Calculated properties

According to HSE, the In_P point defect near the Al2O3/In-terminated InP(001) heterointerface (1.1 Å into the InP from interface 2, the lower cation-terminated (001) face of InP against Al2O3, at a site bonded to 4 In) (remark: one site in one model) has a net spin moment (charge state -1) of 1 μB, a length of the In atom's shortest bond, to In (charge state -1) of 2.696 Å, an intrinsic atomic orbital (IAO) charge of the In atom (charge state -1) of -0.28 e and a largest Hirshfeld spin of one atom, on In (charge state -1) of 0.26 μB.
At the ωB97M-V on a saddle from the learned potential OrbMol-v2 level, MoBr4 + CH4 → MoH(CH3)Br4 (gas phase, oxidative addition) (remark: not checked against measurements; DFT didn't confirm this saddle) shows a transition-state electronic energy relative to the separated reactants (triplet path) of 344.3 kJ/mol.
According to optB88-vdW//rev-vdW-DF2, Si3H8 on the Si-terminated (10-12) surface of TaSi2 precovered with 7.9 Cl/nm² (1.53 nm² surface supercell) (remark: the same calculation in rev-vdW-DF2 missed its lab check on clean surfaces; the surface itself rearranges; the layer rearranges into a lower form than its reference; an adsorbed state may be short-lived; it may split as it lands; may include a further rebuilding of the surface; the clean surface was searched harder than the layer; it binds differently on the clean surface) has a change in adsorption energy from the clean surface (positive if weaker) of 0.45 eV.
At the r²SCAN level, an O atom (bonded to 3 Ga; 3.81 Å from the defect) at an O vacancy (charge +2; the missing O was bonded to 2 Ga and 1 Zn; nearest metals Zn at 2.2 Å, Ga at 2.9 Å, Ga at 3.4 Å, Ga at 3.4 Å and Zn at 3.4 Å) in amorphous gallium zinc oxide with an atomic Ga:Zn ratio of 2:1 (remark: such values missed their lab check; a learned potential made the glass; includes a lasting rearrangement of the glass) shows a quadrupole coupling C_Q of ¹⁷O of 4.91 MHz and a field-gradient asymmetry η of 0.61.
At the HSE level, a Cl atom occupying an O lattice site paired with a Nb atom occupying a Zr lattice site in monoclinic ZrO2 (charge 0, spin 1, on the O site with 3 Zr at a mean 2.09 Å, about C1 symmetry, nucleus: Zr with 6 O at 2.04 to 2.26 Å and 1 Cl at 2.62 Å, 3.6 Å from the atom with the most spin) (remark: hardly checked against measurements for such a metal; the isotropic part is numerically unsure by about 3 MHz; the isotropic part lacks core polarization) shows an isotropic ⁹¹Zr hyperfine coupling a of -4.10 MHz.
At the r²SCAN+rVV10 level, the ligand transfer F* + CH3OH → OCH3* + HF, which hands OCH3 to a top Si atom (originally bonded to 3 O and 1 F) on low-cristobalite SiO2(101) with 4.9 F per nm² (surface unit cell of 1.63 nm²) shows a zero-point correction to the activation barrier (from the adsorbed state) of -0.07 eV, a zero-point correction to the transition-state energy (relative to the separated reactants) of -0.03 eV, a zero-point correction to the adsorption energy before reaction of 0.05 eV and a zero-point correction to the reaction energy (from the separated reactants to the separated products) of -0.05 eV.
At the RPBE level, tetragonal ZrAl3 (space group I4/mmm) (DO₂₃, (001) plane sheared in [010], with full relaxation of the other stresses) shows a true shear stress (at 21% shear strain) of 12.0 GPa, a true shear stress (at 22.8% shear strain) of 12.4 GPa, a true shear stress (at 24.5% shear strain) of 12.3 GPa, a true shear stress (at 24.9% shear strain) of 6.26 GPa, a true shear stress (at 25.4% shear strain) of 5.84 GPa and a true shear stress (at 26.2% shear strain) of 5.09 GPa.
At the binary-encounter-Bethe (BEB) theory on G0W0 levels//ωB97X-D3(BJ) level, gaseous SeI3 (name: selenium triiodide) (remark: not checked against measurements) shows an electron-impact ionization rate coefficient (Maxwellian electrons, kT = 2 eV) of 1.4e-15 m³/s, an electron-impact ionization rate coefficient (Maxwellian electrons, kT = 3 eV) of 9.5e-15 m³/s, an electron-impact ionization rate coefficient (Maxwellian electrons, kT = 5 eV) of 5e-14 m³/s and an electron-impact ionization rate coefficient (Maxwellian electrons, kT = 10 eV) of 2.1e-13 m³/s.
According to optB88-vdW on rev-vdW-DF2 geometries, an ordered monolayer of the thiol C18H38S (R-SH → RS* + ½ H2, R = octadecyl) on bare Ti(0001) (remark: not checked against measurements; r2SCAN+rVV10's magnetism here may be an artefact; a small difference, which magnifies errors; at one density or more, without spin, though the layer may be magnetic) has a reaction energy per added molecule (on going from 3.85 to 4.49 per nm², negative if favourable) of -4.1 eV and a reaction energy per added molecule (on going from 4.49 to 5.39 per nm², negative if favourable) of -5.2 eV.
At the r²SCAN+rVV10 + harmonic transition-state theory on rescaled r²SCAN geometries and vibrations level, interstitial F (F_i) diffusion in tetragonal TiTaN2 (space group I4_1/amd) (highest-D direction, nearly independent of orientation) (remark: not checked against measurements; the real crystal is probably full of vacancies, unlike this ideal one; most of the impurity would be trapped at vacancies, so a measured diffusivity would be lower) shows a log10 of the diffusivity in m²/s (100 °C) of -20.6, a log10 of the diffusivity in m²/s (400 °C) of -14.5, a log10 of the diffusivity in m²/s (800 °C) of -11.6, an activation energy of diffusion (Arrhenius slope at 400 °C) of 1.04 eV and a log10 of the diffusion prefactor D0 in m²/s (400 °C) of -6.7.
According to rev-vdW-DF2, the surface reaction CHCHCHCHC_ads → CHCHCH_ads + CHC_ads on Mo5Si3(110), Si termination (remark: this method missed its lab check) has an activation barrier from the adsorbed reactant of 1.31 eV.
At the LAK on r²SCAN geometries level, an In atom (bonded to 6 O; to 5 O without the defect; 3.77 Å from the defect) at an O vacancy (charge +2; the missing O was bonded to 3 In and 1 Zn; nearest metals In at 2.0 Å, Zn at 2.2 Å, In at 2.4 Å, In at 2.5 Å and In at 3.5 Å) in amorphous indium zinc oxide with an atomic In:Zn ratio of 1:1 (remark: such values missed their lab check, which had only other elements; a learned potential made the glass) shows a quadrupole coupling C_Q of ¹¹⁵In of 193 MHz.